Calculated properties

## MgCu₂In(110) in Fm3̄m, t_film = 11.1 Å
DFT-LDA results
remark: doubtful: it includes the strain energy of another functional's geometry
surface energy per unit area: 1.19 J/m²